GeH(GeH₃)(OH)-H oxidation at the Ge-H bond (Ge cluster model, oxidant: H₂O₂, solvent: water), 3 extra explicit waters, c(etchant) = 1 mol/L, oxidation in one step / r²SCAN-D4/SMD//B3LYP-D4 (remark: this method missed its lab check; the change with temperature is unreliable; B3LYP-D4 and ωB97M-V disagree, so the saddle may be misplaced; ωB97M-V's barriers for Ge and SiGe are far above those from measured etch rates) / log10 of the Eyring rate per bond in s⁻¹ (80 °C, 1 mol/L of etchant): -0.7
silicon nitride wet-etch step in which H2O cleaves the Si-N bond of the model cluster Si(NHSiH₃)F₂-NHSiH₃ in aqueous solution, neat H₂O, associative path, 3 added explicit H₂O / ωB97M-V/C-PCM//B3LYP-D4 (remark: this method missed its lab check; the change with temperature is unreliable; ωB97M-V's Si-N barriers are far below those from measured etch rates) / log10 of the Eyring rate per bond in s⁻¹ (80 °C, in pure water): 4.8 / log10 of the Eyring rate per bond in s⁻¹ (160 °C, in pure water): 4.5
aqueous cleavage of the Si-N bond of Si(OPO(OH)2)(OH)2-NHSiH3 (a cluster model of nitride in phosphoric acid) by HF, with 3 extra explicit water molecules and 1 M etchant, via an associative route / PBE0-D3(BJ)/SMD//B3LYP-D4 (remark: this method missed its lab check; the change with temperature is unreliable; ωB97M-V's Si-N barriers are far below those from measured etch rates) / log10 of the Eyring rate per bond in s⁻¹ (80 °C, 1 mol/L of etchant): 7.9
the aqueous cleavage of the Ga-O bond of Ga(OH)2(H2O)-OIn(OH)2(H2O) (a cluster model of an oxide of In, Ga, Zn or Sn, such as IGZO or ITO) by H2O2 (keeping its O-O bond), 3 further explicit waters, etchant at 1 mol/L, a path on which the metal first binds the new group / PBE0-D3(BJ)/SMD//B3LYP-D4 (remark: this method missed its lab check; the change with temperature is unreliable; the metal has fewer neighbors than in many solids, so may react far more easily than its film; the metal may hold too few waters; ωB97M-V's barriers on metals are below measured ones; forms with a further bridge, which can be much lower, were left out) / log10 of the Eyring rate per bond in s⁻¹ (80 °C, 1 mol/L of etchant): 6.1
reaction of the H₂PO₄⁻ anion with Si(OH)₃–OSiH₃ (model compound for SiO₂) that cleaves the Si–O linkage in water, with 3 extra explicit water molecules and 1 M etchant, via an associative route / PBE0-D3(BJ)/SMD//B3LYP-D4 (remark: this method missed its lab check; the change with temperature is unreliable) / log10 of the Eyring rate per bond in s⁻¹ (80 °C, 1 mol/L of etchant): 1.9 / log10 of the Eyring rate per bond in s⁻¹ (160 °C, 1 mol/L of etchant): 2.1
aqueous oxidation of the Si-Si bond of Si(OH)-Si at a corner of a ten-atom cage cut from silicon and capped with H, as on a (111) face (a cluster model of silicon) by HO2⁻, 3 extra explicit H2O, [etchant] = 1 M, multistep oxidation pathway / ωB97M-V/C-PCM//B3LYP-D4 (remark: this method missed its lab check; the change with temperature is unreliable) / log10 of the Eyring rate per bond in s⁻¹ (80 °C, 1 mol/L of etchant): 6.8
H₃PO₄-assisted aqueous reaction Si(NHSiH₃)₂(OH)-OSiH₃ + H2O (Si–O cleavage, Si oxynitride cluster model), with 3 extra explicit water molecules and 1 M etchant, via an associative route / ωB97M-V/C-PCM//B3LYP-D4 (remark: this method missed its lab check; the change with temperature is unreliable) / log10 of the Eyring rate per bond in s⁻¹ (80 °C, 1 mol/L of etchant): 0.5 / log10 of the Eyring rate per bond in s⁻¹ (160 °C, 1 mol/L of etchant): 0.8
aqueous-phase reaction of HF with SiH₂(OH)-SiH₃ (Si cluster model) that breaks the Si-Si bond, with 3 extra explicit water molecules and 1 M etchant, via an associative route / PBE0-D3(BJ)/SMD//B3LYP-D4 (remark: this method missed its lab check; the change with temperature is unreliable) / log10 of the Eyring rate per bond in s⁻¹ (80 °C, 1 mol/L of etchant): -0.9
breaking of the Si–N bond by aqueous H₃PO₄ in a Si(NHSiH₃)(OSiH₃)(OH)-NHSiH₃ cluster representing silicon oxynitride, with 3 extra explicit water molecules and 1 M etchant, via an associative route / PBE0-D3(BJ)/SMD//B3LYP-D4 (remark: this method missed its lab check; the change with temperature is unreliable; ωB97M-V's Si-N barriers are far below those from measured etch rates) / log10 of the Eyring rate per bond in s⁻¹ (80 °C, 1 mol/L of etchant): 4.2 / log10 of the Eyring rate per bond in s⁻¹ (160 °C, 1 mol/L of etchant): 3.6
reaction of the OH⁻ anion with Si(NH₂)₃–N(CH₃)₂ (model compound for SiCN) that cleaves the Si–N linkage in water, with 3 extra explicit water molecules and 1 M etchant, via an associative route / LC-ωPBE-D3(BJ)/SMD//B3LYP-D4 (remark: this method missed its lab check; the change with temperature is unreliable; ωB97M-V's Si-N barriers are far below those from measured etch rates) / log10 of the Eyring rate per bond in s⁻¹ (80 °C, 1 mol/L of etchant): 0.6
the aqueous cleavage of the Si-O bond of Si(CH3)2F-OSiH3 (a cluster model of a low-k organosilicate) by OH⁻, 3 further explicit waters, etchant at 1 mol/L, associative path / LC-ωPBE-D3(BJ)/SMD//B3LYP-D4 (remark: this method missed its lab check; the change with temperature is unreliable) / log10 of the Eyring rate per bond in s⁻¹ (80 °C, 1 mol/L of etchant): 2.9
aqueous oxidation of the Si-H bond of Si(OSiH3)2(SiH3)-H (a cluster model of silicon's native oxide) by H2O2, 3 extra explicit H2O, [etchant] = 1 M, multistep oxidation pathway / ωB97M-V/C-PCM//B3LYP-D4 (remark: this method missed its lab check; the change with temperature is unreliable) / log10 of the Eyring rate per bond in s⁻¹ (80 °C, 1 mol/L of etchant): -6.9
Si-Si bond cleavage in Si(SiH₃)F₂-SiH₃ (a cluster model of silicon) by H₂F₃⁻ in aqueous solution, with 3 extra explicit water molecules and 1 M etchant, via an associative route / ωB97M-V/C-PCM//B3LYP-D4 (remark: this method missed its lab check; the change with temperature is unreliable; rough, as its top isn't a saddle) / log10 of the Eyring rate per bond in s⁻¹ (80 °C, 1 mol/L of etchant): 1.2
NH₃-facilitated water attack on cluster-modeled GeO₂ (Ge(OH)₃-OGe(OH)₃) with Ge-O bond rupture in an aqueous medium, with 3 extra explicit water molecules and 1 M etchant, via an associative route / r²SCAN-D4/SMD//B3LYP-D4 (remark: this method missed its lab check; the change with temperature is unreliable) / log10 of the Eyring rate per bond in s⁻¹ (80 °C, 1 mol/L of etchant): 8.2
H₂PO₄⁻-promoted Si–O bond hydrolysis of the SiO₂ cluster model Si(OSiH₃)(OH)₂-OSiH₃ in water, with 3 extra explicit water molecules and 1 M etchant, via an associative route / PBE0-D3(BJ)/SMD//B3LYP-D4 (remark: this method missed its lab check; the change with temperature is unreliable) / log10 of the Eyring rate per bond in s⁻¹ (80 °C, 1 mol/L of etchant): 2.3 / log10 of the Eyring rate per bond in s⁻¹ (160 °C, 1 mol/L of etchant): 2.3
breaking of the silicon–germanium bond of SiH₂(GeH₃)-GeH₃, a cluster mimicking SiGe, by the F⁻ anion with the NH₄⁺ cation in water, 3 additional explicit water molecules, 1 M preassociated etchant, direct pathway without adduct formation / LC-ωPBE-D3(BJ)/SMD//B3LYP-D4 (remark: this method missed its lab check; the change with temperature is unreliable; rough, as its top isn't a saddle; a lower path may exist; ωB97M-V's barriers for Ge and SiGe are far above those from measured etch rates) / log10 of the Eyring rate per bond in s⁻¹ (80 °C, 1 mol/L of preassociated etchant): -5.5
F⁻-induced Si–N bond scission in SiF₃-NH₂ (a cluster representing silicon nitride) in water, with 3 extra explicit water molecules and 1 M etchant, via an associative route / PBE0-D3(BJ)/SMD//B3LYP-D4 (remark: this method missed its lab check; the change with temperature is unreliable; rough, as its top isn't a saddle; ωB97M-V's Si-N barriers are far below those from measured etch rates) / log10 of the Eyring rate per bond in s⁻¹ (80 °C, 1 mol/L of etchant): 5.8
the aqueous cleavage of the Si-Si bond of SiH2(OH)-SiH2PH2 (a cluster model of phosphorus-doped silicon) by OH⁻, 3 further explicit waters, etchant at 1 mol/L, associative path / LC-ωPBE-D3(BJ)/SMD//B3LYP-D4 (remark: this method missed its lab check; the change with temperature is unreliable) / log10 of the Eyring rate per bond in s⁻¹ (80 °C, 1 mol/L of etchant): 4.3
aqueous reaction Zr(OH)₃-OSi(OH)₃ + H₃PO₄ (Zr–O cleavage, Zr silicate cluster model), 3 extra explicit H2O, [etchant] = 1 M, incoming ligand coordinates to the metal first / PBE0-D3(BJ)/SMD//B3LYP-D4 (remark: this method missed its lab check; the change with temperature is unreliable; the metal has fewer neighbors than in many solids, so may react far more easily than its film; the metal may hold too few waters; ωB97M-V's barriers on metals are below measured ones; forms with a further bridge, which can be much lower, were left out) / log10 of the Eyring rate per bond in s⁻¹ (80 °C, 1 mol/L of etchant): 5.5 / log10 of the Eyring rate per bond in s⁻¹ (160 °C, 1 mol/L of etchant): 6.8
Si-Cl bond scission (SiO₂ with Cl residue, cluster model: Si(OSiH₃)₃-Cl, etchant: HF₂⁻, solvent: water), with 3 extra explicit water molecules and 1 M etchant, via an associative route / PBE0-D3(BJ)/SMD//B3LYP-D4 (remark: this method missed its lab check; the change with temperature is unreliable) / log10 of the Eyring rate per bond in s⁻¹ (80 °C, 1 mol/L of etchant): 3.5
Si–O bond-breaking reaction of SiH₂(SiH₃)-OH (a cluster representing silicon) with H₃PO₄ in water, with 3 extra explicit water molecules and 1 M etchant, via an associative route / ωB97M-V/C-PCM//B3LYP-D4 (remark: this method missed its lab check; the change with temperature is unreliable) / log10 of the Eyring rate per bond in s⁻¹ (80 °C, 1 mol/L of etchant): 3.5 / log10 of the Eyring rate per bond in s⁻¹ (160 °C, 1 mol/L of etchant): 3.6
wet-etch step in which HCl in water breaks the Ge-O bond of the GeO₂ cluster model GeCl₂(OH)-OGeH₃, 3 additional explicit water molecules, 1 M preassociated etchant, associative pathway / PBE0-D3(BJ)/SMD//B3LYP-D4 (remark: this method missed its lab check; the change with temperature is unreliable) / log10 of the Eyring rate per bond in s⁻¹ (80 °C, 1 mol/L of preassociated etchant): 4.9
reaction of the OH⁻ anion with Hf(OH)₂F–OHf(OH)₃ (model compound for HfO₂) that cleaves the Hf–O linkage in water, hydrolysis reaction, 3 additional explicit waters, etchant concentration 1 mol/L / ωB97M-V/C-PCM//B3LYP-D4 (remark: this method missed its lab check; the change with temperature is unreliable; the metal has fewer neighbors than in many solids, so may react far more easily than its film; the metal may hold too few waters; ωB97M-V's barriers on metals are below measured ones; forms with a further bridge, which can be much lower, were left out) / log10 of the Eyring rate per bond in s⁻¹ (80 °C, 1 mol/L of etchant): 3.5
Si–N bond rupture upon HF attack on the silicon nitride model compound Si(NH₂)₂F-NHSiH₃ in aqueous media, with 4 extra explicit water molecules and 1 M etchant, via an associative route / PBE0-D3(BJ)/SMD//B3LYP-D4 (remark: this method missed its lab check; the change with temperature is unreliable; probably overstates the barrier, as another protonated group would leave first; ωB97M-V's Si-N barriers are far below those from measured etch rates) / log10 of the Eyring rate per bond in s⁻¹ (80 °C, 1 mol/L of etchant): 4.1